TaSnSe2 (space group P-6m2, No. 187), substitutional Sb on the Sn site, substituted fraction x = 1/9; PBEsol (remark: doubtful); substitution energy 0.28 eV
Sr4GaBi (space group C2/c), In substituting for Bi, 1 in 4; PBEsol; density of states within about 0.4 eV of the Fermi level 0.800 states/eV per atom
MgLaPt4Al2 (space group R-3m, No. 166), substitutional Si on the Al site, substituted fraction x = 1/8; PBEsol; substitution energy 0.48 eV
Ta3Mo2Fe (space group P4/mmm, No. 123), (101) surface plane, 9.0 Å thick layer; PBEsol; surface energy 3.24 J/m2
Sn4Ge3C (space group Cm, No. 8); r2SCAN; density of states within about 0.4 eV of the Fermi level 0.109 states/eV per atom
TaMo11Ir4 (space group P1), middle pair; r2SCAN+rVV10 (remark: doubtful: it includes the strain energy of another functional's geometry); interaction energy of the pair (negative for attraction) -0.004 eV
KAg2VO4 (space group I-42m, No. 121), (100) surface plane, 8.7 Å thick layer; r2SCAN+D3(BJ)-ATM; ionization potential 5.45 eV
Y5Si3 (space group P63/mcm), Pb substituting for Si, 1 in 12; PBEsol; density of states within about 0.4 eV of the Fermi level 0.683 states/eV per atom
CdZn3S2Te2 (space group Cm, No. 8), substitutional Ga on the Zn site (site 6 of 6), substituted fraction x = 1/12; PBEsol+D3 (remark: doubtful: the moment doesn't fit the electron count, so bands are partly filled on this k-mesh); net spin moment of the cell 0.555 μB; largest spin moment on one atom 0.164 μB
Hg3Zn2S5 (space group Cm); r2SCAN; computed band gap 0.64 eV
InGeI3 (space group Cmcm); r2SCAN; volume 36.9 Å³/atom
MgCuP (space group P6_3mc, No. 186), (10-10) surface plane, 3.4 Å thick layer; HSE06; computed band gap 0.00 eV
PtCuAl4 (space group C2/m), (100) surface, 20.2 Å film; PBEsol; work function 4.23 eV
Li2YO6I (space group R-3), (11-20) surface, 7.7 Å film; HISS; computed band gap 3.37 eV
Ga4AlPSb4 (space group R3m, No. 160), substitutional Si on the Ga site (site 3 of 4), substituted fraction x = 1/12; LDA; density of states within about 0.4 eV of the Fermi level 0.176 states/eV per atom
Hf6GaP2 (space group P-62m, No. 189); SevenNet-0 (machine-learned potential); elastic constant C44 52.97 GPa; Poisson's ratio (Hill average) 0.366; longitudinal speed of sound in a polycrystal 4.022 km/s; transverse speed of sound in a polycrystal 1.847 km/s; elastic Debye temperature 233.5 K